Calculated properties

orthorhombic Y2Ga4ScAlN8 (#38) by N12 => electron band mass 0.25 m₀
Ag2HgSeI2 (Cmc21) by HSE => electron band mass 0.26 m₀
Mg2Ge2PSb3 (C2) by mTASK (remark: doubtful) => electron band mass 0.45 m₀
monoclinic Mg3Zn2SSe4 (#5) by PBEsol+D3(BJ) => electron band mass 0.16 m₀
Ag2AlBO4 (I-4) by r²SCAN => electron band mass 0.39 m₀
triclinic ordered SiSe0.25S0.75 (#1) by HSE => electron band mass 0.32 m₀
monoclinic MgCd3Zn2Te6 (#8) by r²SCAN => electron band mass 0.12 m₀
monoclinic Mg2GeSiO6 (#14) by MS0 => electron band mass 0.47 m₀
monoclinic CaIn2TeS3 (#5) by r²SCAN => electron band mass 0.42 m₀
rhombohedral CsRbInBiI6 (#146) by HSE => electron band mass 0.26 m₀
cubic RaPo (#225) by HSE12 => electron band mass 0.14 m₀
CaMgF4 (P4/mmm) by rSCAN => electron band mass 0.54 m₀
orthorhombic In6TaVO8 (#25) by vdW-DF-C09 => electron band mass 0.45 m₀
trigonal HgGaTeI (#156), freestanding sheet, 2 layers by r2SCAN+rVV10 => electron band mass 0.34 m₀
Cd4ZnSe4S (P1) by PBEsol+D3(BJ) => electron band mass 0.07 m₀
orthorhombic Ca2Pb4Se3S3 (#47) by GGA-PBEsol => electron band mass 0.26 m₀
monoclinic Lu3ScC3 (#9) by r²SCAN => electron band mass 0.21 m₀
orthorhombic Ga2Al3P4As (#44) by rSCAN (remark: doubtful) => electron band mass 0.37 m₀
Zn4SeTe2S (Cm) by DFT-LDA => electron band mass 0.12 m₀
monoclinic PbCd2ZnSe4 (#8) by HSEsol => electron band mass 0.20 m₀
rhombohedral RbNbCl6 (#148) by r²SCAN (remark: doubtful) => electron band mass 2.09 m₀
trigonal BiSeBr (#156), freestanding sheet, 1 layer by rVV10 => electron band mass 0.21 m₀
ThNAt (P4/nmm) by HSE06+D3(BJ) => electron band mass 0.64 m₀
monoclinic ScSbO4 (#14) by r²SCAN => electron band mass 0.48 m₀
cubic TiMnRhGe (#216) by r²SCAN => electron band mass 3.03 m₀
cubic YMn3Ga4O12 (#204) by r²SCAN (remark: not the ground state; doubtful) => electron band mass 7.17 m₀
monoclinic Mg2ZnV2O8 (#12) by r2SCAN+D3(BJ)-ATM (remark: doubtful) => electron band mass 4.35 m₀
monoclinic Cd2Hg2SiGeSe8 (#5) by r²SCAN => electron band mass 0.15 m₀
monoclinic LaAlNb2O8 (#3) by r²SCAN (remark: doubtful) => electron band mass 4.11 m₀
monoclinic ordered SnS1.6Se0.4 (#12), freestanding sheet, 1 layer by r2SCAN+D3(BJ) (remark: doubtful) => electron band mass 0.42 m₀
MgPbP2 (I-42d) by r²SCAN => electron band mass 0.10 m₀
K2LiGaP2 (Ibam) by r²SCAN (remark: doubtful) => electron band mass 0.68 m₀